Crystal  Space group  System  Theory  Result
FeCo5  Cmmm  (010) surface, 21.0 Å film  HSE06  density of states within about 0.2 eV of the Fermi level 0.377 states/eV per atom; spin polarisation near the Fermi level -39.96 %; largest spin moment on one atom 3.289 μB
La2WN4  Fddd, orthorhombic  (010) face, 5.3 Å slab  PBEsol  surface energy 1.2 J/m2